Calculated properties

compound & space group & case & functional & remark & result \\
\hline
hydroxylated α-Al$_2$O$_3$ (0001) facet with bridge-bonded OH at a surface concentration of 15.3/nm² & - & Cl atom (bonded to 2 Al; accepting an H bond from O) of intact adsorbed Al2Cl6, adsorbed at an areal density of 0.73/nm² & PBEsol ΔSCF on r2SCAN+rVV10 geometries & its lab check passed, but had no case like this; partly dissociated, with a bond stretched by over 18% & Cl 2p3/2 BE (vs. E$_{vac}$ of the adsorbate-free surface, one-point calibration to experiment) 203.20 eV \\
Zn_ad on free-standing ML 2H-MoS$_2$ & - & - & dielectric-dependent range-separated hybrid r2SCAN & such values missed their lab check & (0/+1) thermodynamic transition level above the valence band edge 0.79 eV; (0/+1) thermodynamic transition level below the conduction band edge 1.96 eV; ε(+1/0) − E$_{vac}$ -5.87 eV \\
wurtzite AlN & P63mc & Ge on Al's site next to Li on Al's site, charge 0, spin 1/2, about Cs symmetry, nucleus: Li with 4 N at 1.94 to 2.33 Å, part of the defect, 2.33 Å from the atom with the most spin & HSE06 & - & isotropic hyperfine constant a(⁷Li) -6.94 MHz; ⁷Li dipolar hyperfine coupling T (A∥ = a$_{iso}$ + 2T) 2.86 MHz; nuclear quadrupole coupling constant of lithium-7 -0.40 MHz; asymmetry of the EFG tensor 0.17; local spin population from Voronoi analysis 0.024 electrons; spin-up minus spin-down s occupation in the atom's PAW sphere -0.001 electrons \\
Q³ α-cristobalite SiO$_2$(101) surface (4.9 SiOH nm⁻²) & - & band of the bend of OH bonded to Hf and Si (mixed with the Si-O stretch of OH bonded to Si; bend of OH bonded to Si; the higher in wavenumber of 2 such; 2 modes per cell) at the reacting site before the step Hf-O-H* + ZrCl4 → Hf-O-ZrCl3* + HCl (earlier: HfCl4 binds at O-H and loses Cl as HCl, then H2O replaces the grafted group's Cl with OH, releasing HCl (three times)), cell area 1.6 nm² & PBEsol & not checked against measurements & I$_{IR}$ per cell (E ⊥ surface) 280 km/mol \\
Si(OH)F$_2$–OSiH$_3$ + H$_3$O⁺(aq) (Si–O acid hydrolysis, SiO$_2$ cluster model) & - & explicit solvation by 4 further H2O, 1 mol dm⁻³ etchant, by an associative mechanism & PBE0-D3(BJ)/SMD//B3LYP-D4 & this method missed its lab check; probably too high, as the hydronium must stay beside the bond & product-complex free energy at 25 °C, referenced to the free reactants 33.9 kJ mol⁻¹ \\
inverse spinel zinc orthostannate & P4$_1$22, #91 & interstitial Cu ($\mathrm{Cu_{i}}$) & DD-RSH-CAM & a lower state may be missing; this method missed its lab check & lowest value of q among the stable charge states 0.00 e \\
amorphous In-Ga-O with In:Ga = 2:1 & - & Ga atom (neighbours O at 1.88, 1.94, 1.98 and 2.04 Å; H at 1.67 Å; nearest metal In at 3.17 Å; 1.67 Å from the defect) at an O vacancy holding one H (charge -1; as H on metal; the missing O was bonded to 3 In and 1 Ga; nearest metals In at 1.9 Å, Ga at 2.1 Å, In at 2.1 Å, In at 2.6 Å and In at 3.3 Å) & HSE06 ΔSCF on r2SCAN geometries & not checked against measurements; a learned potential made the glass; the structure isn't a minimum in HSE06; it may ionize in a larger cell; metals trap two of the electrons, and in HSE06 such forms are almost never as stable as charge +1; without the cell's charged background, about 0.2 eV higher per unit of positive charge & Ga 2p XPS binding energy shift vs. the mean over Ga atoms in the defect-free film -0.06 eV \\
hydroxylated monoclinic HfO$_2$(001) surface (7.6 bridging OH/nm²) & - & Hf atom (in C7H11HfN; bonded to N and 5 C, and to 3 O of the surface) of the adsorbed product of the step O-H* + O-Hf(C5H5)(NMe2)2* → (O)2Hf(C5H5)(NMe2)* + HNMe2 (earlier: HfCp(NMe2)3 binds at O-H and loses NMe2 as HNMe2), adsorbed at an areal density of 0.95/nm² & PBEsol ΔSCF on r2SCAN+rVV10 geometries & its lab check passed, but had no case like this; the product may have lower forms; less sure for a transition metal in a compound & Hf 4f7/2 chemical shift referenced to the substrate's own Hf 4f7/2 line 0.04 eV \\
cubic yttrium(III) oxide & Ia$\bar{3}$, #206 & N–vacancy defect pair ($\mathrm{N_{O}}$–$\mathrm{V_{O}}$), charge 0, spin 1/2, about C1 symmetry, nucleus: O with 4 Y at 2.18 to 2.35 Å, 6.21 Å from the atom with the most spin & HSE06 & - & ¹⁷O Fermi contact term -9.26 MHz; anisotropic ¹⁷O hyperfine coupling constant b (A∥ = a + 2b) -1.40 MHz; ¹⁷O quadrupole coupling constant -0.79 MHz; asymmetry of the EFG tensor 0.49; local spin population from Voronoi analysis 0.010 electrons; spin-up minus spin-down s occupation in the atom's PAW sphere 0.001 electrons \\
the reaction HCO* → CH* + O* on Sc/Si-terminated ScSi(010) (axes c < a < b) & - & - & rev-vdW-DF2 & not checked against measurements & surface reaction energy ΔE, each adsorbate in its own cell -0.88 eV \\
CF$_4$/Ir(100) & - & - & optB88-vdW//rev-vdW-DF2 & the same calculation in rev-vdW-DF2 missed its lab check on binding energies & adsorption Gibbs free energy ΔG$_{ads}$(T, p) at T = 200 °C and p = 10 Pa, harmonic approximation 0.82 eV; adsorption Gibbs free energy ΔG$_{ads}$(T, p) at T = 300 °C and p = 10 Pa, harmonic approximation 1.02 eV; adsorption Gibbs free energy ΔG$_{ads}$(T, p) at T = 400 °C and p = 10 Pa, harmonic approximation 1.22 eV \\
zircon-type ZrSiO$_4$ & - & F–P defect pair ($\mathrm{F_{O}}$–$\mathrm{P_{Si}}$), global-minimum configuration found for each charge state & r²SCAN & the pair may not be bound; not checked against measurements & trace of the relaxation volume tensor for q = +2, E$_F$ at the VBM 1.4 Å³; Ω$_{rel}$ for q = +2 with E$_F$ at the conduction-band minimum 10.2 Å³; dΔE_f/dε for (001) in-plane biaxial strain (positive in tension), q = +2, ε$_F$ = 0 at the VBM -45 meV/%; minimum ∂E$_{form}$/∂ε over orientations, uniaxial tension along [100] with lateral relaxation, charge state +2, Fermi level at E$_v$ -46 meV/%; max ∂E$_{form}$/∂ε for [100] uniaxial stress, tension positive, maximum taken over orientations, charge state q = +2, ε$_F$ = VBM 3 meV/% \\
aqueous conversion of [Sc(C3H2O4)2(H2O)2]⁻ (octahedral, singlet, ligand bound by 4 carboxyl O) to [Sc(C3H2O4)2(H2O)3]⁻ (pentagonal bipyramidal, singlet, ligand bound by 4 carboxyl O) & - & balanced by liquid water; ligand, in any protonation state: malonate & r2SCAN-D4/SMD//B3LYP-D4 with no outer waters & not checked against measurements & ΔG° at 25 °C 23.0 kJ mol⁻¹ \\
α-gallium(III) nitride & - & interstitial Ag ($\mathrm{Ag_{i}}$), charge +2, spin 1/2, about Cs symmetry, nucleus: Ga with 4 N at 1.90 to 2.01 Å and 1 Ag at 2.57 Å, 2.01 Å from the atom with the most spin, mean of 2 alike & PBEsol on HSE06 geometries & the isotropic part lacks core polarization & Fermi contact term for ⁶⁹Ga -52.6 MHz; Ga-69 dipolar hyperfine constant A$_{dip}$ (A∥ = A$_{iso}$ + 2A_dip) -1.76 MHz \\
gas-phase ligand exchange Rh(EtCp)(CO)2 + Al(CH3)3 → Rh(CH3)(CO)2 + Al(EtCp)(CH3)2 & - & - & ωB97M-V//ωB97X-D3(BJ) & not checked against measurements; one step's saddle wasn't found in DFT & H(TS) − ΣH(isolated starting reactants) at 298 K for step 1 of 2 on the singlet path 83.7 kJ mol⁻¹ \\
4H-silicon carbide & - & Ru incorporated on the Si sublattice ($\mathrm{Ru_{Si}}$), 4H, hex. Si site, net charge +1, 1 unpaired spin, excl. free-carrier scattering, orientation avg. & PBEsol (partly with r2SCAN force constants) + T-matrix and Boltzmann transport & the same calculation in r2SCAN missed its lab check on dopants that give free carriers; the defect's scattering is probably a little low; leaves out scattering by the defect's spin or reorientation; rough, as its electronic state depends on the k-points; the force constants are rough; sensitive to a small gap between the defect's levels & k$_L$ (300 K, defect conc. 1e17 cm⁻³) 420 W m-1 K-1; phonon thermal conductivity at 300 K and a defect density of 1 × 10¹⁸ cm⁻³ 385 W m-1 K-1; lattice thermal conductivity κ$_l$ (300 K, 1e19 defects/cm³) 290 W m-1 K-1; lattice thermal conductivity (LTC) with 1 × 10^20 defects/cm^3 at T = 300 K 154 W m-1 K-1 \\
amorphous InGaZnO4 with 6.9 OH per nm² & - & band of the bend of OH bonded to Hf and In (the lower in wavenumber of 2 such; one mode per cell) at the reacting site after the step O-HfCl3* + H2O → O-HfCl2(OH)* + HCl (earlier: HfCl4 binds at O-H and loses Cl as HCl), 1.2 nm² cell & r2SCAN+rVV10 & such values missed their lab check in r2SCAN+rVV10; one small patch, and a learned potential made the glass; other bonds also changed, which the equation doesn't show; the product may have lower forms; less sure, as it couples to atoms that were held & harmonic wavenumber 452 cm⁻¹ \\
hexagonal La2O3 & P-3m1 & Si on La's site next to Sr on La's site, charge -2, C1 symmetry, local vibrational mode: the 2nd highest of 2, mainly a stretch of O-Si & r²SCAN & the structure may be metastable in r2SCAN & modal KE fraction (O neighbour, 1.72 Å from defect Si) 0.56; mode kinetic energy fraction on the defect Si 0.35; angle between the c axis and the displacement of the defect Si atom 55 ° \\
Ru interstitial in a-TeO$_2$ & - & charge +3 e, most stable site in each amorphous cell, cell-averaged & r²SCAN & a learned potential made the glass & Bader charge on the Ru atom 1.51 e; N↑ − N↓ 1 μB \\
crystalline GaAlAs$_2$ (P-4m2) with 3.4×10²⁰ cm⁻³ of Zn impurities at 3.12% Al-site occupancy & - & ordered alloy, periodic dopants in charge state q = 0, undoped lattice parameters from r2SCAN, w/o SOC & LAK on r2SCAN geometries & not checked against measurements & ε$_v$ − ε$_F$ for the undoped host with a jellium background at matched hole concentration 0.120 eV \\
amorphous In-Ga-Zn oxide (In:Ga:Zn = 2:1:3) & - & O atom (neighbours Ga at 1.84 Å (which has 4 O), Zn at 2.01 Å (3 O), Zn at 2.07 Å (4 O), In at 2.23 Å (6 O); 2.29 Å from the defect) at an O vacancy (charge +2; the missing O was bonded to 1 Ga and 2 Zn; nearest metals Zn at 2.0 Å, Ga at 2.4 Å, Zn at 2.7 Å, Zn at 2.8 Å and Ga at 3.3 Å) & LAK on r2SCAN geometries & such values missed their lab check; a learned potential made the glass; includes a lasting rearrangement of the glass & nuclear quadrupole coupling constant C_Q of ¹⁷O -2.45 MHz; asymmetry η$_Q$ of the quadrupole coupling tensor 0.33 \\
aqueous cleavage of the Si-Ge bond of SiH2-Ge on an edge of a ten-atom cage cut from silicon and capped with H, as on a (100) face, with Si elsewhere (a cluster model of SiGe) by HF & - & 1 M etchant, 3 more waters treated explicitly, associative channel, distinct from the lowest-lying path found & PBE0-D3(BJ)/SMD//B3LYP-D4 & this method missed its lab check; ωB97M-V's barriers for Ge and SiGe are far above those from measured etch rates & Δ‡G at 25 °C (greatest increase from the reactants or any preceding local minimum) 102.4 kJ mol⁻¹ \\
copper & Fm$\bar{3}$m, #225 & (111) cleavage with Bi replacing Cu atoms at the fracture plane, bismuth sheet concentration 6.03/nm², equivalent to 1 in every 3 primitive planar cells, neutral supercell, split at an interlayer distance of 2.06 Å & RPBE on rescaled r2SCAN geometries & the same calculation in r2SCAN missed its lab check; the guests by themselves already part the crystal & E$_{seg}$ per Bi atom (bulk → relaxed cleavage surface, negative values weaken cohesion) -1.79 eV; relative change in relaxed work of separation with respect to the pure crystal -73.6 % \\
ordered Hf$_{0.5}$Zr$_{0.5}$O$_2$ & Pc, #7 & W–H defect pair ($\mathrm{W_{Hf}}$–$\mathrm{H_{i}}$), polar orthorhombic phase, Hf and Zr in alternate (001) planes, charge -1, spin 1, about C1 symmetry, nucleus: Zr with 7 O at 2.04 to 2.26 Å, 3.41 Å from the atom with the most spin & r2SCAN on HSE06 geometries & hardly checked against measurements for such a metal; the isotropic part is numerically unsure by about 3 MHz; the isotropic part lacks core polarization; in a test radical the isotropic part was over 25% off the all-electron value & ⁹¹Zr Fermi contact term A$_{iso}$ -6.29 MHz \\